Computed values

## diamond cubic Si, Bi_Si, charge 0, spin 1/2, about Td symmetry, nucleus: Si with 4 Si at 2.35 to 2.36 Å, 5.78 Å from the atom with the most spin, mean of 12 alike
PBEsol on HSE06 geometries results
remark: the cell is far too small for this state
net unpaired spin inside the atomic Voronoi polyhedron: 0.004 electrons